DFT results

Formula; Symmetry; Case; Theory; Remark; Work function Φ [eV]
(10-10) IrNi surface; R-3m, #166; 5.3 Å thick layer; r2SCAN; -; 4.91
(11-20) HfTiNi2Si2 surface; R3m, #160; 9.9 Å thick layer; PBEsol; -; 4.10
(110) YbHg surface; Pm-3m, #221; 10.4 Å thick layer; PBEsol; -; 3.38
(001) YCo2In surface; Pmma, #51; 21.2 Å thick layer; HISS; doubtful; 4.30
(001) Ta4NbC4 surface; I4/m, #87; 6.7 Å thick layer; LDA; -; 3.63
MgZr2Ir3; P4/mmm; (110) surface, 9.3 Å film; HSE06; -; 4.43
(001) Hf4TiN4 surface; I4/m, #87; 4.5 Å thick layer; WC; -; 2.35
Ir6Al2B; -; (111)-oriented film, with a thickness of about 9 Å, orientation given in the ordered crystal's own axes; r2SCAN; -; 5.41
(11-20) LaNiCuGa surface; R3m, #160; 8.4 Å thick layer; HSE06; -; 3.56
(10-10) Fe2Co2PtNi surface; P-3m1, #164; 10.5 Å thick layer; r2SCAN; -; 4.23
(110) NbVMo2 surface; Fm-3m, #225; 4.4 Å thick layer; PBEsol; -; 4.48
(001) MgYPd surface; Pnma, #62; 8.6 Å thick layer; r2SCAN; -; 3.05